When a vacancy–H defect pair (Va_{Ga}–H_{i}) in wurtzite GaN (charge -1, spin 1/2, about C1 symmetry, nucleus: Ga with 4 N at 1.94 to 1.95 Å, 4.74 Å from the atom with the most spin) is calculated with DD-PBE0 on HSE06 geometries, the quadrupole coupling eQVzz/h of ⁶⁹Ga is 2.27 MHz and the net spin on the atom (in its Voronoi cell) is 0.003 electrons.